MeOH adsorbed on bare α-quartz SiO2(0001), closed by siloxane bridges, 0.70 intact molecules per nm²
functional: HSE06-D3//r2SCAN+rVV10
remark: not checked against measurements
adsorption energy (negative if bound): -0.27 eV